Simulation summary

Formula & Space group & System & Functional & Result \\
\hline
cubic CdNiNb & F-43m, cubic & - & HSE06 & density of states within about 0.2 eV of the Fermi level 1.163 states/eV per atom; mean Fermi velocity 2.882 10⁵ m/s \\
tetragonal PdBa2H4 & I4/mmm, tetragonal & lattice parameters set to Ca2PdH4 values & r²SCAN & mean distance to the nearest neighbour 2.064 Å; mean distance from the Ba site to its 8 nearest neighbours 2.444 Å \\
cubic TaK3Te4 & I-43m, cubic & - & PET-OMat-S (machine-learned potential) & formation energy -0.8 eV per atom \\
tetragonal Ru4ZrSi3 & P4/mmm, tetragonal & - & GGA-PBEsol & resistivity at 300 K 29 μΩ cm \\